First-principles data

We ran r²SCAN+rVV10 on the etch step (*N)2(*NH)SiF + HF(g) → (*N)2SiF2···*NH2 (HF adding across the Si-N back bond (to *NH); biaxially strained by -4%) on β-Si3N4(0001) (NH2: 6.0 nm⁻², NH: 6.0 nm⁻²) (simulation box with 1.38 nm² in-plane area) and found that its zero-point correction to the activation barrier (from the adsorbed state) is 0.03 eV.
We ran r²SCAN+rVV10 on the reaction O-AlMeCl* + N2H4 → O-AlCl(NHNH2)* + CH4 (co-reactant's ligand exchange; following O-H* + AlMe2Cl → O-AlMeCl* + CH4; the grafted Al is bonded to one O and one OH of the surface) on (101)-oriented alpha-cristobalite SiO2 with a silanol number of 4.9 OH/nm2 (all single silanols) (simulation box cross-sectional area: 1.63 nm2) and found that its zero-point correction to the activation barrier (from the adsorbed state) is -0.10 eV, its zero-point correction to the transition-state energy (relative to the separated reactants) is -0.02 eV and its zero-point correction to the reaction energy (from the separated reactants to the separated products) is -0.03 eV.
When the reaction O-H* + Ti(OiPr)4 → O-Ti(OiPr)3* + iPrOH (first ligand exchange) on (-111) surface of monoclinic ZrO2, hydroxylated with 4.5 bridging OH per nm² (simulation box cross-sectional area: 1.33 nm2) is calculated with r²SCAN+rVV10, the zero-point correction to the activation barrier (from the adsorbed state) is -0.10 eV, the zero-point correction to the transition-state energy (relative to the separated reactants) is -0.11 eV and the zero-point correction to the reaction energy (from the separated reactants to the separated products) is 0.01 eV.
We ran r²SCAN+rVV10 on the reaction O-GaEt2* + O3 → O-GaEt(CH2CH2-OOOH)* (oxidant's insertion; following O-H* + GaEt3 → O-GaEt2* + C2H6; the grafted Ga is bonded to one O and one OH of the surface) on hydroxylated β-Ga2O3(010) with a terminal-OH coverage of 5.8 per nm² and a bridging-OH coverage of 5.8 per nm² (slab model with a 1.37 nm² lateral cell) (remark: an electron probably moves on adsorption; the surface has already gained unpaired spins) and found that its zero-point correction to the activation barrier (from the adsorbed state) is -0.15 eV and its zero-point correction to the adsorption energy before reaction is 0.05 eV.